DFT-PBEsol gives orthorhombic PtPdSi₂ [Pmc2₁, orthorhombic] (uniaxially strained by +2% along [001], zero transverse strain) a mean density of states in a window of roughly ±0.2 eV centred on EF of 0.245 states/eV per atom, a ΔE vs. the undeformed cell of 4.800 meV/atom and a stress along the uniaxial loading direction (positive for tension) of 5.288 GPa.
optB88-vdW predicts that tetragonal CaMgSn₂ [P4/mmm, tetragonal] (lattice fixed to that of CaZnSn₂) has a mean density of states in a window of roughly ±0.2 eV centred on EF of 0.399 states/eV per atom.